1. Mo1 S3 Se3 W2 [Cm], 2D sheet, 1 monolayer: PBE+D3(BJ) cleavage energy 0.5 J/m2
2. Fe1 Ge4 Mn1 [I422], (1 0 0)-oriented surface, t_film = 8.8 Å: PBEsol work function 4.6 eV